DFT results

F-doped Zn₂SnO₄ (P₄₁₂₂), 6.25% F_O, 3.1×10²¹ cm⁻³ (neutral dopants in a periodic supercell, site with 3 Zn and 1 Sn neighbours, lattice fixed at the undoped host's r2SCAN values, site symmetry 1, without spin-orbit coupling) was studied in r2SCAN meta-GGA (remark: the same calculation in HSE06 missed its lab check; another form is close in energy, and other methods may prefer it), where its optical effective mass along c (undoped host with as many electrons in rigid bands) equals 0.580 m_e and its optical effective mass perpendicular to c (undoped host with as many electrons in rigid bands) equals 0.596 m_e.
Within LAK on r2SCAN geometries, an H atom (neighbours Ga at 1.63 Å (which has 4 O); nearest O at 2.56 and 2.61 Å) at interstitial H (charge -1; as H on metal; nearest metals Ga at 1.6 Å, In at 2.9 Å, In at 3.1 Å, Zn at 3.2 Å and In at 3.3 Å) in a-InGaZnO (In:Ga:Zn = 10:1:1) (remark: such values missed their lab check, which had only other elements; a learned potential made the glass; the structure isn't a minimum in HSE06; usually not the lowest form at this charge) is found to have a quadrupole coupling C_Q of ²H of 0.061 MHz and a field-gradient asymmetry η of 0.04.
An In atom (with a share of the trapped electrons; neighbours O at 2.07, 2.09, 2.18 and 2.40 Å; nearest metal In at 2.66 Å; 2.68 Å from the defect) at interstitial H (charge -1; as a hydroxyl; nearest metals Ga at 2.3 Å, Ga at 2.6 Å, In at 2.6 Å, Ga at 2.6 Å and In at 2.7 Å) in amorphous In-Ga oxide (In:Ga = 1:1) was studied in LAK ΔSCF on r2SCAN geometries (remark: not checked against measurements; a learned potential made the glass; metals trap two of the electrons, and in HSE06 such forms are almost never as stable as charge +1; includes a lasting rearrangement of the glass; without the cell's charged background, about 0.2 eV higher per unit of positive charge), where its core-level In 3d binding-energy shift (relative to its element's mean in the defect-free film) equals -0.53 eV.
the aqueous H₂O₂/F⁻ oxidation of the Si-C bond of the cluster Si(OH)F₂-CH₂SiH₃, modelling SiC or SiCO (3 extra waters included explicitly, relative to the preassociated etchant at 1 M, multistep oxidation path) was studied in PBE0-D3(BJ)/SMD//B3LYP-D4 (remark: this method missed its lab check), where its Gibbs energy of the product complex relative to the separated reactants (25 °C) equals -314.4 kJ/mol.
Within r2SCAN on r2SCAN+rVV10 geometries, intact adsorbed SiH2(NEt2)2 on adsorbate-free Cu(111) (0.67 nm⁻² coverage) is found to have a work function with the adsorbate of 3.77 eV.
Within r2SCAN meta-GGA, a Ga vacancy with added H near the interface of amorphous HfO2 on amorphous InGaZnO4 (1.0 Å into the amorphous InGaZnO4 from interface 1) (remark: one site in one model; includes a wider rearrangement of the stack; an unsure charge correction; not checked against measurements) is found to have a binding energy (positive if bound) relative to a free H atom (charge +3 before and after) of 4.87 eV and a binding energy (positive if bound) relative to a free H atom (charge +2 before and after) of 4.53 eV.
Yttrium substituting for hafnium complexed with an oxygen-site vacancy in HfO₄Si (I4₁/amd) (net charge -1 e) was studied in r2SCAN meta-GGA, where its Bader charge of O (mean over 2 atoms 3.2 Å from the defect's centre) equals -1.50 e, its Bader charge of O (mean over 2 atoms 3.3 Å from the defect's centre) equals -1.49 e and its Bader charge of O (mean over 3 atoms 3.4 Å from the defect's centre) equals -1.48 e.
Within HSE06-D3(BJ)//r2SCAN+rVV10, the etch step (*O)SiCl3 + HCl(g) + H2O(g) → *OH + H2O(g) + SiCl4(g) (HCl breaking the last Si-O back bond, with H2O as the proton's relay; once the site has reacted with 2 HCl) on hydroxylated (101) face of α-cristobalite (SiO₂) bearing 4.9 Q³ silanols per nm² (in-plane cell area of 1.63 nm²) (remark: r2SCAN+rVV10 missed its lab check on barriers; a higher saddle may lie on the way; the saddle covers only a later part of the step; the saddle covers only part of the step) is found to have a transition-state energy (relative to the separated reactants) of 0.80 eV and a reverse barrier (from the adsorbed products) of 1.33 eV.
A Cl atom (bonded to Al; accepting 2 H bonds from N) of intact adsorbed AlMe2Cl on NH₂- and NH-covered beta-phase Si₃N₄(101̄0) (4.5 and 4.5 per nm², respectively) (0.76 nm⁻² coverage) was studied in r2SCAN+rVV10, where its bond length Cl-Al equals 2.22 Å, its shortest hydrogen-bond length from H to its acceptor (accepted from N) equals 2.36 Å and its height above the adsorbate-free surface's top heavy atom equals 1.0 Å.
Ti on Si's site next to interstitial O in 4H-SiC (P63mc) (4H polytype, charge -1, spin 1/2, on the quasi-cubic site of Si, about Cs symmetry, nucleus: C with 4 Si at 1.87 to 1.89 Å, 3.5 Å from the atom with the most spin, mean of 2 alike) was studied in HSE06 hybrid DFT (remark: this charge is never the stable one; sensitive to the k-mesh), where its isotropic ¹³C hyperfine coupling a equals 20.9 MHz, its axial ¹³C hyperfine coupling b (A∥ = a + 2b) equals 0.83 MHz, its net spin on the atom (in its Voronoi cell) equals 0.018 electrons, its net s spin on the atom (in its PAW sphere) equals 0.003 electrons and its net p spin on the atom (in its PAW sphere) equals 0.002 electrons.
Within optB86b-vdW, single-layer PtS₂ stacked on polar single-layer CuBiP₂S₆ (√3×√3 supercell stacked on 1×1 with a 30° rotation, lattice mismatch taken up by the polar layer, whose dipole points towards the PtS₂ on its side with Cu) (remark: not checked against measurements) is found to have a conduction band offset (PtS2's edge minus the polar layer's) of -0.792 eV and a conduction band edge of PtS2 relative to the vacuum below the polar layer of -4.845 eV.
Reacted XeF2 (split into Xe (on Pt) and 2 × F (on Pt)) on adsorbate-free Pt(111) (0.94 nm⁻² coverage) was studied in r2SCAN on r2SCAN+rVV10 geometries (remark: other products may be lower), where its work function with the adsorbate equals 6.07 eV.
Indium substituting for silicon in Si₂Zr (Cmcm) (lowest-energy inequivalent site, rich limits bounded by the elemental phases or spontaneous vacancy formation, competing compounds not considered) was studied in RPBE on r2SCAN geometries (remark: not checked against measurements), where its solution energy (Zr-rich, In from bulk In) equals 0.00 eV and its solution energy (Si-rich, In from bulk In) equals 0.83 eV.
Within r2SCAN+rVV10, a free-standing (101) film of 6 cation layers cut from tetragonal (P42/nmc) Hf0.5Zr0.5O2 (indexed on a 3.6 × 3.6 × 5.2 Å cell, Hf and Zr in alternate planes, bare, doped with 1 Ba for Hf and 1 O vacancy per 45 Å² cell, dopants in the middle layers) (remark: not checked against measurements; includes the doped film's leaving its phase) is found to have a mean change on doping in the bond vectors of cation layer 1 (counted from the surface, mean of both faces) of 0.51 Å, a mean change on doping in the bond vectors of cation layer 2 (counted from the surface, mean of both faces) of 0.54 Å and a mean change on doping in the bond vectors of cation layer 3 (counted from the surface, mean of both faces) of 0.54 Å.
Si–N bond cleavage in Si(NH₂)(OH)₂-NH₂ (a silicon nitride cluster model) by HF₂⁻ with NH₄⁺ in aqueous solution (3 more waters included explicitly, 1 mol dm⁻³ etchant with its components already associated, proceeds associatively) was studied in ωB97M-V/C-PCM//B3LYP-D4 (remark: this method missed its lab check; the change with temperature is unreliable; ωB97M-V's Si-N barriers are far below those from measured etch rates), where its log10 of the Eyring rate per bond in s⁻¹ (80 °C, 1 mol/L of preassociated etchant) equals 6.8.
an La atom occupying an W site in amorphous Ta₄₀W₃₅Si₂₅ (site-averaged) was studied in PBEsol on r2SCAN geometries (remark: not checked against measurements; a learned potential made the glass; only 2 sites gave a value), where its substitution energy (against bulk La and bulk W) equals 2.53 eV.
Within r2SCAN meta-GGA, the V_Ti–Br complex in AlN₂Ti (I4₁/amd) (Br coordinated by 6 N + 3 Ti + 1 Al, one Al relocated to an Ti site) (remark: rough, from a coarse k-mesh) is found to have a relaxation volume of 12.6 Å³.
A C atom (in a molecule with no bond to the surface; bonded to 3 H and C; one of 2 alike) of intact adsorbed Ru(EtCp)2 on (0001) surface of ruthenium with every fcc hollow occupied by one hydrogen atom (0.99 nm⁻² coverage) was studied in PBEsol ΔSCF on r2SCAN+rVV10 geometries (remark: not checked against measurements), where its core-level C 1s binding-energy shift (relative to C bonded to 3 H and C in gaseous Ru(EtCp)2, after adding the adsorbate-free surface's work function) equals -1.08 eV.
Within PBEsol on HSE06 geometries, Au on Si's site next to Se on Si's site in diamond cubic Si (Fd-3m) (charge +2, spin 1/2, about Cs symmetry, nucleus: Si with 4 Si at 2.35 to 2.37 Å, 7.82 Å from the atom with the most spin, mean of 2 alike) is found to have a net spin on the atom (in its Voronoi cell) of 0.019 electrons.
Within r2SCAN on HSE06 geometries, calcium substituting for aluminum complexed with titanium substituting for aluminum in AlN (charge +1, spin 1/2, about C1 symmetry, nucleus: Ca with 5 N at 2.16 to 2.84 Å, part of the defect, 2.21 Å from the atom with the most spin) is found to have a quadrupole coupling eQVzz/h of ⁴³Ca of 3.03 MHz and a net spin on the atom (in its Voronoi cell) of 0.047 electrons.
Within DD-PBE0 on HSE06 geometries, carbon substituting for oxygen complexed with tungsten substituting for hafnium in baddeleyite-type HfO₂ (charge -2, spin 1, on the O site with 4 Hf at a mean 2.20 Å, about C1 symmetry, nucleus: O with 3 Hf at 2.10 to 2.23 Å and 1 W at 2.17 Å, 2.17 Å from the atom with the most spin) is found to have an isotropic ¹⁷O hyperfine coupling a of -1.47 MHz, an axial ¹⁷O hyperfine coupling b (A∥ = a + 2b) of -2.31 MHz, a quadrupole coupling eQVzz/h of ¹⁷O of -1.71 MHz and a net spin on the atom (in its Voronoi cell) of 0.053 electrons.
Silver substituting for indium in bixbyite In₂O₃ (Ia3̄) (charge -1, spin 1/2, on the In site with 6 O at a mean 2.19 Å, about C2 symmetry, nucleus: O with 1 Ag at 2.12 Å and 3 In at 2.15 to 2.20 Å, 2.12 Å from the atom with the most spin, mean of 2 alike) was studied in HSE06 hybrid DFT (remark: the sign means little, as η is near 1), where its quadrupole coupling eQVzz/h of ¹⁷O equals -1.94 MHz and its field-gradient asymmetry η equals 0.94.
An ordered monolayer of the phosphonic acid C12H24F3O3P (R-PO(OH)2 → RPO3H* + H*, R = 12,12,12-trifluorododecyl, H* on a surface anion) on anatase-type TiO₂ with a clean exposed (101) plane (3.45 molecules/nm², 2 per cell) was studied in rev-vdW-DF2 (remark: this kind of calculation missed its lab check; such tilts were far too large), where its mean tilt of the tails from the surface normal equals 53 degrees.
A Ga atom (neighbours O at 1.83, 1.83, 1.85 and 1.93 Å; nearest metal Ga at 3.01 Å; 2.48 Å from the defect) at interstitial H (charge +1; as a hydroxyl; nearest metals Ga at 2.4 Å, Ga at 2.5 Å, Zn at 2.8 Å, In at 3.4 Å and Zn at 3.5 Å) in a-InGaZnO (In:Ga:Zn = 1:3:6) was studied in r2SCAN ΔSCF (remark: not checked against measurements; a learned potential made the glass; without the cell's charged background, about 0.2 eV higher per unit of positive charge), where its core-level Ga 2p binding-energy shift (relative to its element's mean in the defect-free film) equals 0.42 eV.
the second transition-state structure for breaking the Si-O bond between SiF₃ and OSiH₃ in a SiO₂ cluster model through acid hydrolysis by H₃O⁺ in aqueous solution (2 further explicit waters, etchant at 1 mol/L, associative path; at this point: 2 H transfers) was studied in ωB97M-V/SMD//B3LYP-D4, where its Si-O Wiberg bond order (bond to the leaving group) equals 0.51, its intrinsic atomic orbital charge on the central Si equals 2.04 e and its intrinsic atomic orbital charge on the leaving O equals -0.95 e.
The band of the C-C stretch of CH bonded to two C and Mo (mixed with the bend of CH bonded to two C and two Mo; the 3rd highest in wavenumber of 3 such; one mode per cell) at the reacting site after the step C5H5* → C5H4* + H* (earlier: Cp is adsorbed alone) on adsorbate-free Mo(110) (simulation cell of 1.1 nm²) was studied in rev-vdW-DF2 (remark: the product may have lower forms), where its mean length of the stretching bonds equals 1.439 Å.
Ga on Hf's site next to Sc on Hf's site in HfZrO4 (Pc) (polar orthorhombic phase, Hf and Zr in alternate (001) planes, charge -1, spin 1/2, about C1 symmetry, nucleus: Hf with 7 O at 2.03 to 2.26 Å, 3.75 Å from the atom with the most spin) was studied in DD-PBE0 on HSE06 geometries (remark: this charge is never the stable one), where its net spin on the atom (in its Voronoi cell) equals -0.001 electrons.
Within LAK on r2SCAN geometries, a Zn atom (bonded to 4 O; 3.29 Å from the defect) at interstitial H (charge -1; as H on metal; nearest metals Ga at 1.5 Å, Ga at 2.6 Å, Ga at 2.8 Å, Ga at 3.1 Å and Zn at 3.1 Å) in amorphous Ga-Zn oxide (Ga:Zn = 2:1) (remark: such values missed their lab check; a learned potential made the glass; usually not the lowest form at this charge; includes a lasting rearrangement of the glass; the sign means little, as η is near 1) is found to have a quadrupole coupling C_Q of ⁶⁷Zn of 21.9 MHz.
Zinc substituting for zirconium in O₂Zr (Pca2₁) was studied in r2SCAN meta-GGA, where its distance from the Zn atom to its nearest neighbour, O (charge +2) equals 1.95 Å and its displacement of the Zn atom from the lattice site (charge +2) equals 0.40 Å.
Within HSE06 hybrid DFT, hafnium substituting for yttrium complexed with hafnium substituting for yttrium in cubic O₃Y₂ (charge -1, spin 1/2, on the Y site with 6 O at a mean 2.28 Å and the Y site with 6 O at a mean 2.28 Å, about C1 symmetry, nucleus: Y with 6 O at 2.28 to 2.36 Å, 3.84 Å from the atom with the most spin) is found to have a net spin on the atom (in its Voronoi cell) of 0.132 electrons, a net s spin on the atom (in its PAW sphere) of 0.007 electrons, a net p spin on the atom (in its PAW sphere) of 0.014 electrons, a net d spin on the atom (in its PAW sphere) of 0.069 electrons and a net f spin on the atom (in its PAW sphere) of 0.003 electrons.
A Ta atom (in Cl4Ta; bonded to 4 Cl, and to 2 Co of the surface) of the adsorbed product of the step TaCl5 → TaCl4* + Cl* on adsorbate-free Co(0001) (1.19 nm⁻² coverage) was studied in r2SCAN on r2SCAN+rVV10 geometries (remark: the product may have lower forms), where its Bader charge of Ta (ground state) equals 1.85 e, its Bader charge of Ta (with the core hole, counting its charge) equals 1.33 e, its local spin moment of Ta (ground state) equals -0.37 μB, its local spin moment of Ta (with the core hole) equals -1.09 μB and its adsorbate's gain of Bader electrons with the core hole (which overstates the charge transfer) equals 1.33.
the third transition state in the aqueous cleavage of the Si-O bond of Si(NH2)(OH)2-OSiH3 (a cluster model of silicon oxynitride) by OH⁻ with N(CH3)4⁺ (3 further explicit waters, etchant at 1 mol/L, its parts already together, associative path; at this point: H transfer) was studied in ωB97M-V/SMD//B3LYP-D4, where its Si-O Wiberg bond order (bond to the leaving group) equals 0.56, its intrinsic atomic orbital charge on the central Si equals 1.82 e and its intrinsic atomic orbital charge on the leaving O equals -1.04 e.